Calculated properties

DD-r²SCAN gives a pair made of a Ge substitutional on Al and a C substitutional on O (GeAl–CO) in alpha-Al$_2$O$_3$ (in its lowest form at each charge) (remark: the supercell may bias an open shell's anisotropy; not checked against measurements) a lowest principal value of the force dipole tensor at defect charge q = 0 (positive when it dilates the crystal) of 7.3 eV, a P$_2$ (q = 0), elastic dipole tensor eigenvalue with P$_1$ ≤ P$_2$ ≤ P$_3$ (positive for expansion) of 12.9 eV and a highest principal component of the elastic dipole tensor, P$_{max}$ (charge state 0, positive for expansion of the host) of 14.8 eV.
LAK on r²SCAN geometries predicts that an O atom (bonded to 4 Zn; 3.32 Å from the defect) at an O vacancy holding one H (charge -1; as H on metal; the missing O was bonded to 5 Zn; nearest metals Zn at 2.0 Å, Zn at 2.0 Å, Zn at 2.2 Å, Zn at 2.4 Å and Zn at 2.5 Å) in amorphous oxide of Ga and Zn in the atomic ratio 1:5 (remark: such values missed their lab check; a learned potential made the glass; it may ionize in a larger cell; metals trap two of the electrons, and in HSE06 such forms are almost never as stable as charge +1) has a ¹⁷O quadrupole coupling constant (C_Q) of 3.22 MHz.
HSE06 on r²SCAN geometries predicts that R3m InGaZnO$_4$ with 11.1% of the Zn atoms replaced by Mn (1.4×10²¹ cm⁻³) (crystal with Ga and Zn in separate layers, periodic array of neutral dopants, at the undoped r2SCAN lattice, no spin-orbit coupling) (remark: not checked against measurements) has a total spin moment per impurity of 5 Bohr magnetons, a magnetisation projected onto the Mn atom of 4.53 Bohr magnetons and a moment carried by the atoms neighbouring manganese of 0.14 Bohr magnetons.
DD-r²SCAN predicts that Mg on Ge's site in alpha-quartz GeO2 (P3121) (net spin 0 μB at charge 0 and 1 μB at charge -1, in a metastable form at charge -1) (remark: it has rearranged away from the named sites; one vibration describes it poorly; such values missed their lab check) has a Huang–Rhys factor for lattice relaxation after the charge-state change -1 → 0, evaluated in charge state 0 of 96, an effective phonon energy at charge 0, 0/-1 configuration coordinate of 26 meV, an effective phonon energy at charge -1, 0/-1 configuration coordinate of 29 meV and a full width at half maximum of the emission band at 0 K for hole capture at charge -1 of 0.59 eV.
optB86b-vdW gives a 180°-twisted (antiparallel) SnS$_2$ bilayer whose stacking slides from AbC AcB to AbC BaC (at -4% biaxial strain, sites lettered from the bottom, anions in capitals) (remark: not checked against measurements) a maximum interlayer shear stress of 331 MPa.
TASK gives a C vacancy near the interface of nitrided SiO2 on the polar faces of 4H-SiC (6.4 Å into the 4H-SiC from interface 1, the Si face, (0001), of 4H-SiC against nitrided SiO2, at a site bonded to 4 Si) (remark: one site in one model; the same calculation in HSE06 missed its lab check) a +2/+1 trap level above the valence band edge of 4H-SiC of 1.20 eV, a +1/0 trap level above the valence band edge of 4H-SiC of 1.24 eV, a 0/-1 trap level above the valence band edge of 4H-SiC of 2.54 eV and a -1/-2 trap level above the valence band edge of 4H-SiC of 2.41 eV.
r2SCAN meta-GGA gives a Ga atom (bonded to 4 O; 3.85 Å from the defect) at an O vacancy (charge +2; the missing O was bonded to 2 In, 1 Ga and 1 Zn; nearest metals Zn at 2.0 Å, Ga at 2.5 Å, In at 2.6 Å, In at 2.7 Å and Ga at 2.8 Å) in amorphous oxide with a metal composition of In:Ga:Zn = 2:1:2 (remark: not checked against measurements; a learned potential made the glass; without the cell's charged background, about 0.2 eV higher per unit of positive charge; with the core hole its sign may differ) an initial-state Ga 1s binding energy relative to the average for gallium in the defect-free film of 0.27 eV and an initial-state chemical shift of the Ga 1s XPS binding energy from the same atom's defect-free value of 0.14 eV.
binary-encounter-Bethe (BEB) theory on G0W0 levels//ωB97X-D3(BJ) predicts that gaseous AlCp (name: (cyclopentadienyl)aluminium) (remark: not checked against measurements) has a total electron-impact ionization cross section at 70 eV of 15.5 Å², a total electron-impact ionization cross section at 100 eV of 14.6 Å², a total electron-impact ionization cross section at 200 eV of 11.2 Å², a total electron-impact ionization cross section at 500 eV of 6.36 Å² and a total electron-impact ionization cross section at 1000 eV of 3.81 Å².
HSE06 hybrid DFT predicts that La on Hf's site next to Nb on Hf's site in monoclinic HfO2 (P21/c) (in its lowest form at each charge) (remark: the supercell may bias an open shell's anisotropy; not checked against measurements) has a (+1/0) charge transition level above the VBM at -1.5% hydrostatic volume change of 0.616 eV, a (+1/0) charge transition level above the VBM at +1.5% hydrostatic volume change of 0.638 eV, a (+1/0) charge transition level above the VBM at -2% biaxial strain in the (001) plane of 0.720 eV, a (+1/0) charge transition level above the VBM at +2% biaxial strain in the (001) plane of 0.549 eV, a thermodynamic transition level ε(+1/0) relative to the valence band maximum, uniaxial stress along [100] giving -1% strain of 0.682 eV and a thermodynamic transition level ε(+1/0) relative to the valence band maximum, uniaxial stress along [100] giving +1% strain of 0.550 eV.
r2SCAN meta-GGA gives an O atom (bonded to 2 In and 1 Ga; 2.94 Å from the defect) at an O vacancy (charge 0; the missing O was bonded to 2 In and 2 Zn; nearest metals In at 1.3 Å, Zn at 2.1 Å, In at 2.4 Å, Zn at 3.1 Å and Zn at 3.1 Å) in amorphous oxide with a metal composition of In:Ga:Zn = 2:1:3 (remark: not checked against measurements; a learned potential made the glass; with the core hole its sign may differ) an initial-state O 1s binding energy relative to the average for oxygen in the defect-free film of -0.28 eV and an initial-state chemical shift of the O 1s XPS binding energy from the same atom's defect-free value of -0.08 eV.
r²SCAN+rVV10//rev-vdW-DF2 gives CO adsorbed on Si-terminated HfSi(210) (axes b < c < a) (remark: the same calculation in rev-vdW-DF2 missed its lab check) an E$_{ads}$ (negative if bound) of -1.51 eV and a ΔE$_f$ (vs. CH$_4$(g), H$_2$O(g), H$_2$(g)) of 1.56 eV.
r²SCAN ΔSCF on HSE06 geometries predicts that an O atom (bonded to 2 Si at 1.62 Å with an angle of 175°; 4.9 Å from the defect's centre; 0.5 Å into the amorphous Si4O5N2 from the interface) at an O vacancy (charge 0; 4.7 Å into the amorphous Si4O5N2 from the interface) in a stack of Si$_4$O$_5$N$_2$ layer on the (001) surface of silicon (remark: atoms' shifts narrowly missed their lab check; one small model of the interface) has an O 1s BE shift vs. the same atom without the defect of -0.08 eV.
rev-vdW-DF2 on r²SCAN+rVV10 geometries gives the reaction Si-C + HCl → Si-Cl + H-C of one molecule with one Si-C bond in hydrogen-free silicon oxycarbide glass with 9 atomic percent carbon (simulated as Si$_{42}$C$_{10}$O$_{64}$) (at one 1.88 Å bond picked for a low product, with the attacked Si bonded to 3 O and 1 C, and the leaving C to 4 Si at angles of 108°, 110° and 128° to the bond) (remark: barely checked against measurements; the glass is a bond-switching model; other bonds change too; probably about 0.2 eV too low, to judge by coupled cluster on molecules; the highest of 2 saddles) a TS energy (relative to the isolated molecule and bare glass) of 2.81 eV and an E$_a$ (from the molecule's lowest state next to the bond) of 3.24 eV.
LDA on r²SCAN+rVV10 geometries predicts that a freestanding ZrO$_2$ membrane with (101) faces and 6 cation layers, derived from the tetragonal P42/nmc polymorph (indexed on a 3.6 × 3.6 × 5.2 Å cell, bare, doped with 2 Nd for Zr and 1 O vacancy per 45 Å² cell, dopants in the middle layers) (remark: not checked against measurements; the doped film is only metastable; includes a rearrangement of a face) has a ΔE$_{sol}$ for host + hexagonal Nd$_2$O$_3$ → Nd-doped host + monoclinic ZrO$_2$ of -0.148 eV per Nd and an absolute value of the change in the vacuum potential jump on dopant incorporation of 0.48 eV.
rev-vdW-DF2 predicts that the reaction (Cp)* → cyclo[CCHCHCHCH]* + H* on Mo/Si-terminated tetragonal MoSi2(110) (remark: this method missed its lab check) has a barrier height from the adsorbed reactant to the transition state of 0.89 eV.
PBEsol ΔSCF on r²SCAN+rVV10 geometries predicts that an O atom (in C2H5O; bonded to C, and to C of the surface) of reacted EtOH (split into C2H5O (on C) and H (on C)) on bare diamond(100), with symmetric dimers (2×1) (coverage 0.99 per nm²) (remark: other products may be lower) has an O 1s BE (vs. E$_{vac}$ of the adsorbate-free surface, one-point calibration to experiment) of 537.99 eV.